DFT results

1. fcc Cu Σ27 (1 4̄ 1)/(1̄1 4̄ 5) asymmetric grain boundary (θ = 35.4°) with interstitial O, site ranked 65 of 91 by stability with a machine-learned interatomic potential (1 = most stable), 1.23 solute atoms/nm²: DFT-PBEsol (remark: not checked against measurements) segregation energy, E_seg = E(segregated) − E(most stable site in bulk Cu) -0.55 eV
2. HBr adsorbed on amorphous SiO2 with 4.1 OH per nm², coverage 0.69 per nm², intact: RPA+rSE@PBEsol//r²SCAN+rVV10 (remark: not checked against measurements; one small patch, and a learned potential made the glass; the surface is metastable, as it has a lower form) Ead (negative values indicate attraction to the surface) -0.37 eV
3. splitting of a free TiHF₂ molecule into neutral TiF₂ and H fragments: r²SCAN-D4//ωB97X-D3(BJ) (remark: not checked against measurements) D_0 2.76 eV
4. amorphous TiO₂ with 4.1 OH per 100 Å² of surface, tetrakis(dimethylamido)titanium adsorbed on a full inhibitor layer of aniline (bound by aniline + OH* → C6H6N* + H2O; 2.7 per nm²), less one molecule per cell,, slab cell with a surface area of 1.46 nm²: r²SCAN+rVV10 (remark: one patch of a glass that a learned potential made) shortest distance from the molecule's Ti to the surface's O 2.29 Å, shortest distance from the molecule's N to the surface's Ti 2.18 Å, height of the precursor Ti atom above the topmost heavy atom of the undisturbed layer -1.3 Å, net Bader charge of the adsorbed molecule 0.22 e
5. MoO₂Cl₂ adsorbed on the chlorine-terminated Si₀.₅Ge₀.₅(100) surface with a (2×1) dimer reconstruction and a single Cl on each dimer atom, 0.82 intact molecules per nm²: rev-vdW-DF2//r²SCAN+rVV10 (remark: not checked against measurements; one random arrangement of the alloy; at best metastable, as a reacted form is lower in r2SCAN+rVV10) Ead (negative values indicate attraction to the surface) -0.29 eV
6. (0001)-oriented WZ AlN between two shorted SrVO₃(001) electrodes terminated by VO₂ planes, 8 cation layers thick, cubic perovskite SrVO₃ strained to match the film, single domain with abrupt interfaces: r²SCAN+rVV10 (remark: not checked against measurements) bulk value of the average out-of-plane cation–anion polar shift 0.59 Å
7. Al(CH₃) on RhAl(110) with mixed Al/Rh termination, lateral cell area: 1.01 nm²: RPBE//rev-vdW-DF2 (remark: not checked against measurements; at best metastable in rev-vdW-DF2; a forced packing, past saturation) average formation energy per adsorbate with respect to solid Al, CH₄ gas and H₂ gas, 10.9 adsorbates/nm² 0.71 eV, average formation energy per adsorbate with respect to solid Al, CH₄ gas and H₂ gas, 11.9 adsorbates/nm² 1.06 eV
8. RuAl(100)-Al surface carrying an atomic Ru adlayer, lateral cell area: 1.07 nm²: RPBE//rev-vdW-DF2 (remark: not checked against measurements; at best metastable in rev-vdW-DF2) average formation energy per adsorbed species at 22.3 per square nanometre, referred to solid ruthenium 0.40 eV
9. amorphous In-Ga-Zn-O (In:Ga:Zn = 1:2:1), O atom (bonded to 1 In, 2 Ga and 1 Zn; 3.61 Å from the defect) at interstitial H (charge +1; as a hydroxyl; nearest metals Ga at 2.3 Å, Zn at 2.4 Å, Ga at 2.5 Å, Zn at 2.7 Å and Ga at 2.9 Å): HSE06 on r²SCAN geometries (remark: such values missed their lab check; a learned potential made the glass) ¹⁷O NMR quadrupolar coupling parameter C_Q -2.60 MHz
10. amorphous InGaZnO4, O atom (neighbours Ga at 1.93 Å (which has 5 O), In at 2.05 Å (5 O), In at 2.10 Å (6 O), Zn at 2.34 Å (5 O)), defect-free, quenched sample 1, 1 eV broadening, energy scale calibrated to ZnO's measured peak: LAK with a full core hole on r²SCAN geometries (remark: such values missed their lab check; a learned potential made the glass) onset energy of the oxygen K-edge NEXAFS spectrum at the 0.25 Mb level 531.95 eV, centroid energy of the O K-edge absorption spectrum between 528 and 548 eV 538.83 eV, energy of the 1st of 2 peaks in the oxygen K-edge X-ray absorption spectrum 533.7 eV, O K-edge NEXAFS peak energy (2nd peak out of 2) 540.2 eV
11. interstitial hydrogen in amorphous Ga₂O₃, realization no. 6 of the 180-atom cell: HSE06 + transition-state theory with r²SCAN prefactors (remark: a learned potential made the glass; the activation energy is too high, to judge by measurements) log10 of the defect diffusivity in cm²/s, charge +1, 100 °C -23.2, log10 of the defect diffusivity in cm²/s, charge +1, 200 °C -18.7, log10 of the defect diffusivity in cm²/s, charge +1, 300 °C -15.8, log10 of the defect diffusivity in cm²/s, charge +1, 400 °C -13.7
12. t-HfO₂ (001) slab in vacuum (P42/nmc, 6 cation layers), indexed with a = 3.6 Å, b = 3.6 Å, c = 5.2 Å, 1 × (O → 2 F) per 25 Å² surface cell on each side: one-shot HSE06 on r²SCAN+rVV10 orbitals and geometries (remark: not checked against measurements) relative energy of the parent bulk polymorph, referenced to bulk monoclinic P21/c 155.5 meV per cation
13. electron-impact polar dissociation of LuH gas to H⁻ + Lu⁺: PBE0-D3(BJ)//ωB97X-D3(BJ) (remark: not checked against measurements) thermochemical threshold at 0 K 7.92 eV
14. Al₂O₃ [#167], corundum phase, under uniaxial tensile stress in the [101̄1] direction: DFT-r2SCAN stiffness of the softest long-wavelength acoustic mode at a tensile strain of 12.5% 22.5 GPa
15. OH adsorbed on β-Si3N4(0001) with 6.0 OH and 6.0 NH per nm², coverage 0.67 per nm², reacted: OH2 (with H from the surface, unbound): r²SCAN+rVV10 (remark: not checked against measurements; the surface is metastable, as it has a lower form; other products may be lower) reactive adsorption energy E_ads vs. gas-phase adsorbate (more negative = stronger binding) -1.19 eV
16. Rh [#225], vacancy-mediated migration of iridium, on the Rh sublattice, in a pair with one Rh vacancy: DFT-r2SCAN (remark: not checked against measurements) barrier to long-range 3D migration 2.29 eV, highest saddle-point energy for solute jumps, relative to the most stable solute–vacancy pair 2.29 eV, impurity–vacancy binding energy (positive if attractive) 0.03 eV
17. gaseous HfI2⁺, doublet, cation of: hafnium diiodide: ωB97X-D3(BJ) Hf(center)–I(ligand) distance 2.559 Å, I-Hf-I bond angle 113 degrees
18. the intermediate in the aqueous cleavage of the Si-Si bond of Si(OSiH3)(SiH3)(OH)-SiH3 (a cluster model of silicon with oxygen) by HF, 3 further explicit waters, etchant at 1 mol/L, associative path; at this point: adduct: B3LYP-D4/C-PCM silicon–silicon separation along the bond to the leaving group 2.361 Å, length of the new Si-F bond 1.807 Å, ∠(new ligand–central atom–leaving group) 86 degrees
19. the aqueous cleavage of the Si-O bond of SiF3-OGe(OH)3 (a cluster model of SiGe's oxide) by HF with H3O⁺, 3 further explicit waters, etchant at 1 mol/L, its parts already together, associative path: ωB97M-V/C-PCM//B3LYP-D4 (remark: this method missed its lab check) ΔG_TS4 relative to the sum of the isolated reactants (Si-O scission, T = 25 °C) 52.7 kJ mol⁻¹, ΔG(separated reactants → product complex) at 25 °C 43.6 kJ mol⁻¹
20. a 2-atom W cluster on TiN(111), with a full layer of O in the places of the next N, and H on one O in three: r²SCAN+rVV10 (remark: an idealized termination; this method missed its lab check; reactions weren't searched for, so a lower one may exist) energy of the surface-bond-breaking configuration relative to the lowest-energy intact configuration -3.26 eV
21. AlN [#186], ordered Sc-for-Al substitution (1 per 4 Al sites), wurtzite phase, neutral P3m1 Al₃ScN₄ cell with complete (0001) layers of Sc, sheared on the (101̄0) plane in the [1̄21̄0] direction, remaining stresses relaxed to zero: DFT-r2SCAN change in volume when sheared to 1.4% strain 0.0 %, change in volume when sheared to 3.5% strain 0.0 %, change in volume when sheared to 7% strain -0.1 %, change in volume when sheared to 10.5% strain -0.4 %, change in volume when sheared to 14% strain -0.7 %, change in volume when sheared to 17.5% strain -1.3 %
22. Al₃Ti [#139], substitutional Cl (Cl_Ti) in the off-centre configuration, tetragonal D0_22-ordered, space group I4/mmm (No. 139): DFT-r2SCAN (remark: not checked against measurements) formation energy above that of the most favorable Cl site, at the Al-rich extreme where the formation energy of a native defect falls to zero 0.00 eV, formation energy above that of the most favorable Cl site, at the Ti-rich extreme where the formation energy of a native defect falls to zero 2.24 eV, relative formation energy of Cl (most stable site = 0) at chemical potentials midway between the two limits 0.92 eV
23. one W atom filling a single Pt vacancy 1.0 Å beneath the Si-terminated (011) facet of PtSi, cell edges b₀ < a₀ < c₀: r²SCAN+rVV10 on rescaled rev-vdW-DF2 geometries (remark: the same calculation in rev-vdW-DF2 missed its lab check on pure metals) formation energy of substitutional W on the Pt site (referenced to the elemental solids) 2.17 eV, solute segregation energy (zero at the corresponding site 4.0 Å deep, negative where this site is more stable) 0.59 eV
24. gaseous RhH(CO)4, name: tetracarbonylhydridorhodium: binary-encounter-Bethe (BEB) theory on Hartree-Fock orbitals with an ωB97M-V threshold (remark: not checked against measurements; Hartree-Fock's electronic state may differ from DFT's) total electron-impact ionization cross section at 70 eV 15.0 Å², total electron-impact ionization cross section at 100 eV 15.4 Å², total electron-impact ionization cross section at 200 eV 13.2 Å², total electron-impact ionization cross section at 500 eV 8.31 Å², total electron-impact ionization cross section at 1000 eV 5.18 Å²